Compound  System  Method  Remark  Initial mean ICOHP of intact Cu–Cu backbonds, surface Cu later bonded to 1 added Cl [eV]  Mean ICOHP of remaining copper–copper back bonds after the modification at surface Cu attached to 1 added Cl [eV]
initially bare Cu(110), after adsorbing 11.2 Cl per nm²  0.72 nm² cell  r2SCAN+rVV10  a rebuilt layer, which a real surface needn't reach; from a provisional projection  -0.83  -0.80